r²SCAN-D4//ωB97X-D3(BJ) gives the gas-phase dissociation TiHCl → TiH + Cl (remark: not checked against measurements) a bond dissociation energy at 0 K of 4.85 eV.
B2GP-PLYP-D3(BJ)//ωB97X-D3(BJ) gives the gas-phase dissociation RuH2F2 → RuH2F + F (remark: not checked against measurements; a species has a lower, rearranged form) a bond dissociation energy at 0 K of 4.86 eV.